Simulation summary

Calculations on the reaction Ga-O-H* + Sn(NMe2)4 → Ga-O-Sn(NMe2)3* + HNMe2 (next cycle's ligand exchange; following O-H* + GaMe3 → O-GaMe2* + CH4 and then O-GaMe2* + H2O → O-GaMe(OH)* + CH4 and then O-GaMe(OH)* + H2O → O-Ga(OH)2* + CH4; the grafted Ga is bonded to one O and one OH of the surface) on α-cristobalite SiO2(101) with 4.9 single silanols per nm² (1.63 nm² cell) with transition-state theory on rev-vdW-DF2//r²SCAN+rVV10 (remark: r2SCAN+rVV10 missed its lab check on barriers; a barrierless path may exist; a lower path may exist; the products lie above the transition state; the starting surface has a lower form) yield a common logarithm of the rate coefficient in s⁻¹ for reaction from the adsorbed state at T = 100 °C of 10.0, a common logarithm of the rate coefficient in s⁻¹ for reaction from the adsorbed state at T = 200 °C of 10.7, a common logarithm of the rate coefficient in s⁻¹ for reaction from the adsorbed state at T = 300 °C of 11.1 and a common logarithm of the rate coefficient in s⁻¹ for reaction from the adsorbed state at T = 400 °C of 11.4.